compound  symmetry  case  method  remark  energy relative to the P3121 phase [meV atom⁻¹]
fluorite-type SiO2  Fm-3m  -  non-SCC DFTB (tight binding)  -  1596
GeS2 (germanium disulfide)  P63/mmc  -  r2SCAN-L  doubtful: it includes the strain energy of another functional's geometry  412.0
ZrO2 (zirconia)  C2/m  -  GGA-PBEsol  -  -285.5
α-boron oxide  -  started as P31  PBEsol+D3(BJ)  -  0.00